| Crystal | Symmetry | Case | Functional | Volume [Å³/atom] |
|---|---|---|---|---|
| Mg<sub>2</sub>ZnO<sub>3</sub> | P-6m2 | - | optB86b-vdW | 11.3 |
| Ti3IrSi4 | Pm | -1.6% biaxial strain in the (001) plane | PBEsol | 14.0 |
| CoAgAl<sub>6</sub> | P-6m2 | - | PET-OMat-S (machine-learned potential) | 16.1 |
| Ni<sub>8</sub>GeSi<sub>3</sub> | Imm2 | under an applied pressure of 2 GPa | GFN1-xTB (tight binding) | 12.4 |